According to DFT (r2SCAN), TaMo7Ge16 in I4/mmm, tetragonal has a net magnetization of 0.0 μB per atom.
At the DFT (r2SCAN) level, Hf8Si8PS7 in P4mm, tetragonal shows a net magnetization of 0.0 μB per atom.
At the DFT (r2SCAN) level, Ca6ZnMnZr8O24 in R3 shows a net magnetization of 0.0 μB per atom.
At the DFT (r2SCAN) level, NdP2 in P21/c, monoclinic (remark: 4f moments left out) shows a net magnetization of 0.0 μB per atom.
According to revTPSS, Hf2Sb2N in P-3m1 has a net magnetization of 0.0 μB per atom.
At the DFT (r2SCAN) level, CaNiGe3 in I4mm, tetragonal shows a net magnetization of 0.0 μB per atom.
According to DFT (r2SCAN), Mg12Hf11CrB47C in Cm, monoclinic has a net magnetization of 0.0 μB per atom.
According to DFT (r2SCAN), SrCe2O4 in Fd-3m, cubic (remark: the magnetic order is undecided) has a net magnetization of 0.3 μB per atom.